BeICl (P42/nmc), temperature: 300, bands: hse06, carriers: holes, doping: 19
functional: derived from HSE06 and from r²SCAN's bands fitted to HSE06's (with spin-orbit coupling)
theoretical energy gap including spin-orbit interaction: 4.19 eV

LuAgCd2Te4 (I-42m), temperature: 300, bands: hse06, carriers: electrons, doping: 19
functional: derived from HSE06 and from r²SCAN's bands fitted to HSE06's (with spin-orbit coupling)
theoretical energy gap including spin-orbit interaction: 2.09 eV

LiSb(CO3)2 (R-3), gap: HSE06, wavelength: 589, thickness: 500
functional: HSE06 (with r²SCAN's spin-orbit coupling added)
theoretical energy gap including spin-orbit interaction: 4.35 eV
theoretical band gap indirectness with SOC (E_dir − Eg): 0.13 eV

ZnBe4S5 (I-4), temperature: 300, bands: hse06, carriers: holes, doping: 19
functional: derived from HSE06 and from r²SCAN's bands fitted to HSE06's (with spin-orbit coupling)
theoretical energy gap including spin-orbit interaction: 4.15 eV

half-Heusler ScPtSb
functional: r²SCAN's bands with HSE06's correction to the gap (with spin-orbit coupling)
theoretical energy gap including spin-orbit interaction: 0.79 eV

CaAl2Si2-type BaMg2As2, temperature: 300, bands: hse06, carriers: electrons, doping: 19
functional: derived from HSE06 and from r²SCAN's bands fitted to HSE06's (with spin-orbit coupling)
theoretical energy gap including spin-orbit interaction: 1.57 eV

Be2GeO4 (P-1), temperature: 300, bands: hse06, carriers: electrons, doping: 19
functional: derived from HSE06 and from r²SCAN's bands fitted to HSE06's (with spin-orbit coupling)
theoretical energy gap including spin-orbit interaction: 5.50 eV

Y3InSb4O16 (P2/c)
functional: DFT-HSE06
theoretical energy gap including spin-orbit interaction: 3.77 eV
density ρ: 6.21 g cm⁻³
energy relative to competing phases: 20 meV atom⁻¹